First-principles data

Sn on In's site next to a vacancy of In in bixbyite In2O3 in Ia-3 (charge -1, spin 1/2, on the In site with 6 O at a mean 2.18 Å and the In site with 6 O at a mean 2.19 Å, about C1 symmetry, nucleus: In with 6 O at 2.16 to 2.20 Å, 2.2 Å from the atom with the most spin) was studied in DD-PBE0 on HSE06 geometries (remark: this charge is never the stable one), where its quadrupole coupling eQVzz/h of ¹¹⁵In equals 170 MHz and its net spin on the atom (in its Voronoi cell) equals -0.006 electrons.
Within DD-PBE0 on HSE06 geometries, the point defect V_Zn in IGZO in P2/m, #10 (Ga and Zn ordered in rows, charge +1, spin 1/2, about C1 symmetry, nucleus: In with 6 O at 2.15 to 2.25 Å, 3.97 Å from the atom with the most spin) (remark: the state is in doubt) is found to have a quadrupole coupling eQVzz/h of ¹¹⁵In of 171 MHz and a net spin on the atom (in its Voronoi cell) of 0.000 electrons.